amorphous SiCN:H dielectric whose H atomic fraction is 39% (represented by Si₃₆N₂₂C₂₈H₅₄), reaction Si-N + NH3 → Si-NH2 + H-N of one molecule with one Si-N bond, at one 1.72 Å bond picked as typical, with the attacked Si bonded to 2 N and 2 C, and the leaving N to 3 Si at angles of 113° and 121° to the bond; PBE0-D3(BJ) on r2SCAN+rVV10 geometries (remark: the glass is a bond-switching model; the attacked bond doesn't fully break); calculated gap of the cell at Γ (in the product): 5.31 eV